Within vdW-DF-cx, chalcopyrite zinc tin diarsenide is found to have a longitudinal wave velocity v_l of 4.29 km s⁻¹, a shear sound velocity of 2.39 km s⁻¹ and a Debye temperature of 268 K. When it is measured, the transverse speed of sound is 2.49 km/s and the Debye temperature is 271 K (from data near 4 K, thermal conductivity).